## aminated (001) surface of monoclinic HfO2 with 3.8 bridging NH2 and 3.8 bridging OH groups per nm², surface Hf atom (bonded to 5 O and N, and to O of the adsorbate; 1.2 Å below the adsorbate-free surface's top heavy atom) beside adsorbed atomic O, adsorbed at an areal density of 0.95/nm²
r²SCAN ΔSCF on r²SCAN+rVV10 geometries results
remark: its lab check passed, but had no case like this; the surface is metastable, as it has a lower form; its calibration, in a metal, may not carry over; at best metastable, as a reacted form is lower; a bond of the surface opens; less sure for a transition metal in a compound
core-level Hf 4f7/2 binding energy (from the vacuum level of the adsorbate-free surface, calibrated to one measured line): 20.46 eV

## α-cristobalite SiO2(101) with 4.9 single silanols per nm², band of the antisymmetric C-H stretch of CH2 bonded to two C (mixed with the C-H stretch of CH bonded to two C and Ir; 3 modes per cell) at the reacting site after the step O-H* + Ir(EtCp)(cod) → O-Ir(cod)* + EtCpH (cod = 1,5-cyclooctadiene), 1.6 nm² cell
rev-vdW-DF2 results
remark: not checked against measurements; the product may have lower forms
infrared intensity (per cell, field normal to the surface): 16 km/mol